First-principles data

Calculations on Ti3Zn2Ga (space group P4/mmm) with DFT-PBEsol yield a ρ(300 K) of 24.3 μΩ cm.

With DFT-PBEsol, we obtain for Ca3Zn (space group Pm-3m) a crystallographic density D_x of 2.483 g/cm3, a mean distance to the closest neighbouring atom of 3.528 angstrom, a cell parameter a of 4.989 angstrom and an average nearest-neighbor distance at the 12-coordinate Zn site of 3.528 angstrom. Experimentally, Ca3Zn (Re3B type, Cmcm) has a density of 2.2 g/cm³ (X-ray density, X-ray diffraction).

With DFT-PBEsol, we obtain for V5Zn (space group Cmmm) an incompressibility of 180 GPa.

Calculations on Ta3V3CN2 (space group P3m1) with DFT-HSE06 yield an atomic volume of 11.9 A^3/atom.

Calculations on Cu2Zn3 (space group P-3m1) with HSE03 yield a N(E) within ~0.2 eV of E_F of 0.318 states/eV per atom.

Calculations on GaGeSbSe4 (space group R3m) with r2SCAN+rVV10 yield a N(E) within ~0.2 eV of E_F of 0.144 states/eV per atom.

Calculations on PtAu3 (space group P4/mmm) with SCAN+rVV10 (remark: doubtful: it includes the strain energy of another functional's geometry) yield a formation enthalpy of 0.05 eV/atom.

With DFT (LDA), we obtain for CaZn2Ga2 (space group Fmmm) a N(E) within ~0.4 eV of E_F of 0.335 states/eV per atom.

With AM05, we obtain for Co4GaSn3 (space group Pmmm) (remark: doubtful: it includes the strain energy of another functional's geometry) a formation enthalpy of -0.02 eV/atom.

Calculations on KTlGe2Br6 (space group R3) with DFT-r2SCAN yield a frequency of the lowest Γ-point optical mode (negative values denote imaginary frequencies) of 30.62 cm^-1.

Calculations on LiMgBO3 (lithium magnesium borate) (space group P-1) with DFT-r2SCAN yield a static dielectric constant κ of 6.1.

With DFT (LDA), we obtain for TiCoSi (space group P4/nmm) an incompressibility of 195 GPa.